DFT results

Formula & Symmetry & Method & Result \\
\hline
AuRh$_4$Ti$_5$ & #47 & r²SCAN & first-neighbor distance r(Ti–Rh) 2.62 Å; first-neighbor distance r(Ti–Au) 2.83 Å \\
BaCa2Ti2O7 & I4/mmm & r²SCAN & pressure coefficient of the band gap dE_g/dP 12.8 meV/GPa; calculated volumetric deformation potential of the energy gap -2.05 eV; calculated a$_V$ (lowest direct gap) -1.74 eV; bulk modulus of elasticity 160 GPa \\
BaNaPO$_4$ & #156 & r²SCAN + SOC & r2SCAN+SOC band gap 5.51 eV \\
As$_2$Te & #164 & r²SCAN+rVV10 & number of electrons in occupied 4s states per As atom 1.8; DOS-weighted average of E − E$_F$ over occupied As 4s states -11.24 eV; number of electrons in occupied 4p states per As atom 3.1; DOS-weighted average of E − E$_F$ over occupied As 4p states -4.27 eV; number of electrons in occupied 5s states per Te atom 1.9; DOS-weighted average of E − E$_F$ over occupied Te 5s states -11.76 eV \\